Task: estimate the r²SCAN+rVV10 result for an MFM capacitor at 0 V (ferroelectric: tetragonal P4mm PbTiO3 (001), both electrodes: Pt (001)) (17 cation planes thick, ending in PbO, at -1% biaxial strain, fcc Pt strained to fit the film, abrupt single-domain model, planes counted from the interface that the polarization points away from) (remark: not checked against measurements).
Answer: electronic density of states D(EF) in cation layer 7 6e-06 per eV per cation, electronic density of states D(EF) in cation layer 8 1.3e-06 per eV per cation, electronic density of states D(EF) in cation layer 9 6.2e-07 per eV per cation, electronic density of states D(EF) in cation layer 10 7.1e-07 per eV per cation, electronic density of states D(EF) in cation layer 11 3.1e-06 per eV per cation and electronic density of states D(EF) in cation layer 12 1.5e-05 per eV per cation

Task: estimate the r²SCAN+rVV10 result for the short-circuited NiAl(001)/wz-AlN(0001)/NiAl(001) heterostructure with each electrode terminated by its Al plane (t = 8 cation planes, NiAl (CsCl type) strained to film, abrupt, single-domain, planes numbered along +P) (remark: not checked against measurements; the electrode is strained by up to 6.0%).
Answer: electronic density of states D(EF) in cation layer 7 0.0054 per eV per cation and electronic density of states D(EF) in cation layer 8 0.033 per eV per cation

Q: What does r²SCAN+rVV10 give for a short-circuited thin-film capacitor of (001)-oriented P4mm BaTiO3 contacted by the SrO planes of two SrRuO3(001) electrodes (17 cation layers, TiO2-terminated, -2.2% biaxial strain, cubic perovskite SrRuO3 strained to match the film, abrupt interfaces, single domain, layers numbered from the interface the polarization points away from) (remark: not checked against measurements)?
A: The electronic density of states D(EF) in cation layer 7 is 5.6e-08 per eV per cation, the electronic density of states D(EF) in cation layer 8 is 2e-09 per eV per cation, the electronic density of states D(EF) in cation layer 9 is 1.4e-07 per eV per cation, the electronic density of states D(EF) in cation layer 10 is 4.1e-09 per eV per cation, the electronic density of states D(EF) in cation layer 11 is 1.9e-06 per eV per cation and the electronic density of states D(EF) in cation layer 12 is 9.6e-08 per eV per cation.